Computed values

ωB97M-V//ωB97X-D3(BJ) run on the gas-phase dissociation HfCp2(NH2)2⁺ → HfCp(NH2)2 + Cp⁺ (remark: not checked against measurements) finished: energy of dissociation at 0 K = 5.09 eV
ωB97M-V//ωB97X-D3(BJ) run on the gas-phase dissociation SiMe(NH2)3⁺ → Si(NH2)3⁺ + CH3 (remark: not checked against measurements) finished: energy of dissociation at 0 K = 0.84 eV
ωB97M-V//ωB97X-D3(BJ) run on gas-phase reaction TiHCl⁻ → TiCl⁻ + H (remark: not checked against measurements; a ground state's spin is unsure) finished: energy of dissociation at 0 K = 2.59 eV
ωB97M-V//ωB97X-D3(BJ) run on gas-phase dissociation B(allyl)Cl2⁻ → BCl2 + allyl⁻ (remark: not checked against measurements) finished: energy of dissociation at 0 K = 3.77 eV
ωB97M-V//ωB97X-D3(BJ) run on the gas-phase dissociation C2F5CH=CH2⁺ → CF3CF2CHCH⁺ (rearranged) + H, parent molecule: 3,3,4,4,4-pentafluoro-1-butene (remark: not checked against measurements) finished: energy of dissociation at 0 K = 2.28 eV
ωB97M-V//ωB97X-D3(BJ) run on Ir(CO)(N2)⁺ → N2⁺ + Ir(CO) (gas phase) (remark: not checked against measurements; unsure, as CCSD(T) disagrees) finished: energy of dissociation at 0 K = 8.89 eV
ωB97M-V//ωB97X-D3(BJ) run on the gas-phase dissociation Co(OAc)2⁺ → Co(OAc) + OAc⁺ (rearranged) (remark: not checked against measurements) finished: energy of dissociation at 0 K = 3.64 eV
ωB97M-V//ωB97X-D3(BJ) run on the gas-phase dissociation InCl2(Me-amd)⁺ → InCl(Me-amd)⁺ + Cl, Me-amd: N,N'-dimethylacetamidinato (remark: not checked against measurements) finished: energy of dissociation at 0 K = 2.34 eV